First-principles data

1. Co3Mn4Ni (Im-3m, cubic): HISS (remark: doubtful) volume 14 Å³ per atom
2. As3GeMg2PPb (P1, triclinic): r²SCAN+rVV10 volume 26 Å³ per atom
3. AgCNSe (Pnnm, orthorhombic): DFT-HSE06 volume 24 Å³ per atom
4. AuPd2 (C2/c, monoclinic): EAM (force field) volume 16 Å³ per atom
5. BMgNi3 (Pm-3m, cubic): MACE-MPA-0 (machine-learned potential) volume 11 Å³ per atom
6. Ag2CuHf8Ni (I4/mmm, tetragonal): DFT-PBEsol volume 19 Å³ per atom
7. AlMo2Ti (Ama2, orthorhombic): EAM (force field) volume 17 Å³ per atom
8. BeCa3O4 (I-42m, tetragonal): DFT (LDA) volume 12 Å³ per atom